DFT results

Formula, Symmetry, Functional, Remark, RPA energy released on N2 uptake [eV per molecule]
TaNbTc2, "Fm-3m, #225", "the RPA on a reaction (on r²SCAN's orbitals, with some energies from r²SCAN)", from its rivals, 3.23
TaRu3, "P-6m2, #187", "the RPA on a reaction (on r²SCAN's orbitals, with some energies from r²SCAN)", from its rivals, 2.73
NiAs-type manganese antimonide, -, the RPA on a reaction (on r²SCAN's orbitals), -, 0.92